When the aqueous [Zr(NO3)(OH)(H2O)5]²⁺ ion (dodecahedral, singlet, ligand bound by 2 O; ligand, in any protonation state: nitrate) is calculated with ωB97M-V/SMD//B3LYP-D4 with no outer waters, the lowest Wiberg bond order from Zr to the ligand's O is 0.30, the highest Wiberg bond order from Zr to the ligand's O is 0.37, the Wiberg bond order from Zr to hydroxide is 0.98, the lowest Wiberg bond order from Zr to water is 0.31 and the highest Wiberg bond order from Zr to water is 0.40.